Calculated properties

We ran PBEsol on HSE06 geometries on a tungsten substitutional on hafnium in m-hafnium dioxide (charge 0, spin 1, about C1 symmetry, nucleus: Hf with 7 O at 2.04 to 2.25 Å, 3.41 Å from the atom with the most spin, mean of 2 alike) (remark: hardly checked against measurements for such a metal; the isotropic part lacks core polarization) and found that its ¹⁷⁷Hf isotropic hyperfine parameter a_iso is 10.1 MHz and its ¹⁷⁷Hf anisotropic hyperfine parameter b (A∥ = a + 2b) is 0.32 MHz.
When C on O's site next to a vacancy of O in HfZrO4 (Pc) (polar orthorhombic phase, Hf and Zr in alternate (001) planes, charge -1, spin 1/2, on the O site with 1 Hf and 2 Zr at a mean 2.11 Å and the O site with 2 Hf and 2 Zr at a mean 2.19 Å, about C1 symmetry, nucleus: Hf with 6 O at 2.09 to 2.29 Å and 1 C at 2.15 Å, 6.14 Å from the atom with the most spin) is calculated with r²SCAN on HSE06 geometries (remark: this charge is never the stable one; the isotropic part lacks core polarization), the ¹⁷⁷Hf isotropic hyperfine parameter a_iso is 42.0 MHz and the ¹⁷⁷Hf anisotropic hyperfine parameter b (A∥ = a + 2b) is 1.46 MHz.
We ran DD-PBE0 on HSE06 geometries on an oxygen divacancy in zircon-type hafnium orthosilicate (charge -1, spin 1/2, about C1 symmetry, nucleus: Hf with 6 O at 2.13 to 2.58 Å, with the most spin) (remark: hardly checked against measurements for such a metal; this charge is never the stable one; the orbital term is left out, and may be large; the isotropic part lacks core polarization) and found that its ¹⁷⁷Hf isotropic hyperfine parameter a_iso is -33.0 MHz and its ¹⁷⁷Hf anisotropic hyperfine parameter b (A∥ = a + 2b) is -7.71 MHz.